When Ca3PH3 (Pm-3m, cubic) is calculated with SevenNet-0 (machine-learned potential), the formation energy from the elements is -0.56 eV atom⁻¹.

When ZrTa3Si4 (Cmc21, orthorhombic) is calculated with r²SCAN, the formation energy from the elements is -0.54 eV atom⁻¹.